Calculated properties

## ZrO$_{2}$ with a crystalline NbWC$_{2}$ metal gate
DFT-r2SCAN results
remark: a learned potential made the glass; this method failed its lab check
Φ$_{m}$,eff: 4.102 eV

## Al$_{2}$O$_{3}$ with a largely disordered Ca$_{3}$Mo metal gate
DFT-r2SCAN results
remark: a learned potential made the glass; this method failed its lab check
Φ$_{m}$,eff: 2.895 eV